Calculated properties

HSE06 + SOC run on InxGa1−xAs (x = 0.4375)/Al0.3125Ga0.6875P0.6875Sb0.3125 interface, strained to GaAs (001) finished: electron barrier from the first layer into the second = 0.604 eV, hole barrier from the first layer into the second = 0.116 eV, calculated first layer's gap = 0.784 eV, calculated second layer's gap = 1.50 eV